Computed values

Crystal; Space group; Theory; Remark; net magnetic moment μ [μ_B/atom]
Na3Ni2CoO6; C2/m; DFT-r2SCAN; the magnetic order is undecided; 0.2
AgAuP3; C2/m; r2SCAN+rVV10; -; 0.0
Cs2HgSn; P-62m; DFT-r2SCAN; -; 0.0
LuAsO3; Pnma; r2SCAN+rVV10; -; 0.0
I; Pnma; r2SCAN+rVV10; -; 0.0
SrAuSi; P-6m2; DFT-r2SCAN; -; 0.0
CsSmPb; P4/nmm; DFT-r2SCAN; 4f moments left out; 0.0
Rb2Mn3Se4; Cm; DFT-r2SCAN; -; 0.0